Simulation summary

Calculations on Y3Sc3Al2N8 (space group R3m) (uniaxially strained by -1.5% along [1-100]) with HSE06 hybrid DFT yield a calculated E_g^dir of 1.779 eV, a strain-induced change in total energy of 2.485 meV per atom and a uniaxial stress (tension positive) of -4.615 GPa. With PET-OMAD-S (machine-learned potential), we obtain for ordered TiAl1.5In0.5N3 (space group P1) a minimum optical phonon frequency ω_min at the Γ point (imaginary modes negative) of 124.5 cm^-1. With DFT (PBEsol), we obtain for SrRhIrGe2 (space group I-4m2) ((110) plane strained biaxially by +1.5%, remaining dimensions unchanged) a density of states N(E) averaged over approximately E_F ± 0.2 eV of 0.284 states/eV per atom, a strain-induced change in total energy of 5.793 meV per atom and an average in-plane normal stress (+ tensile, − compressive) of 3.338 GPa. With BEEF-vdW, we obtain for Np (space group Im-3m) a density of states N(E) averaged over approximately E_F ± 0.2 eV of 3.732 states/eV per atom and an average band velocity magnitude at E_F of 2.610 10⁵ m/s. With DFT (PBEsol), we obtain for TiCo4Al3 (space group P4/mmm) a calculated bandgap energy of 0.0 eV. With SevenNet-l3i5 (machine-learned potential), we obtain for Sb2TeO6 (space group Ccce) a minimum optical phonon frequency ω_min at the Γ point (imaginary modes negative) of -154.5 cm^-1. With HSE06+D3, we obtain for Xe (space group Im-3m) a density of 3.001 g/cc, a mean NN distance of 4.553 Å, an a-axis length of 5.257 Å and a mean Xe-site bond distance (CN = 8) of 4.553 Å. Experiment gives Xe (solid, Fm-3m) a density of 3.77 g/cm³ (solidified gas). Calculations on USbTe (space group I4/mmm) with DFT (PBEsol) yield a B_0 of 74 GPa. With r2SCAN meta-GGA, we obtain for Li2AgAsSeS3 (space group Cm) (biaxial ε_∥ = +1.2%, (100) plane) a cell volume per atom of 22 Å³ per atom. With r2SCAN meta-GGA, we obtain for TaNbO5 (space group Pmc21) a formation energy from the elements of -2.9 eV/atom. With r2SCAN meta-GGA, we obtain for Zr4CoSi4 (space group C2/m) a density of 5.957 g/cc, a mean NN distance of 2.520 Å, an a-axis length of 9.852 Å, a cell length b of 3.727 Å, a c-axis lattice parameter of 8.586 Å and a ∠(a, c) of the conventional cell of 108.5 degrees. With r2SCAN meta-GGA, we obtain for CuCN2 (space group R-3m) (uniaxially strained by -1.5% along [0001]) an average strain perpendicular to the loading direction of 0.666 %. With Hartree-Fock, we obtain for CaTiSeO6 (space group P-31c) (remark: doubtful: it includes the strain energy of another functional's geometry) a relative energy vs. P312 ordering of -4.140 meV per atom. With PET-OMat-S (machine-learned potential), we obtain for Sc3Zr3MnSb2 (space group P-62m) a B_0 of 84 GPa. Calculations on C6H9TlF3NO (space group P21/c) with HSE06+D3(BJ) yield a calculated bandgap energy of 4.9 eV. Calculations on Rb2HCl (space group P4/mmm) with Hartree-Fock yield a cell volume per atom of 37 Å³ per atom. With r2SCAN meta-GGA, we obtain for Sr4Cr2C (space group I41/amd) (remark: not the ground state) a magnetic moment of 1.6 μB/atom. Calculations on Sc4SbTe4 (space group C2/m) (uniaxially strained by +1% along [001]) with HSE06 hybrid DFT yield a cell volume per atom of 28 Å³ per atom. Calculations on Zr4AlCdC2 (space group P-6m2) with PET-MAD-S 1.6 (machine-learned potential) yield a B_0 of 110 GPa. With DFT (PBEsol), we obtain for Nb5Mo3 (space group P4/mmm) a formation energy from the elements of -0.1 eV/atom. Calculations on In2AlN2Sb (space group P-3m1) with optB88-vdW yield a density of states N(E) averaged over approximately E_F ± 0.2 eV of 0.177 states/eV per atom. With BEEF-vdW, we obtain for alpha-O (space group C2/m) (uniaxially strained by +2% along [010]) a cell volume per atom of 19 Å³ per atom. With EAM (force field), we obtain for W2Pt2AlCu (space group P21/m) (biaxial ε_∥ = -3%, (001) plane) a strain-induced change in total energy of 9.749 meV per atom and an average in-plane normal stress (+ tensile, − compressive) of -3.810 GPa. With MS1, we obtain for Cr3Zn3O8 (space group R-3m) (spins up-up-down) a magnetic moment of 0.2 μB/atom.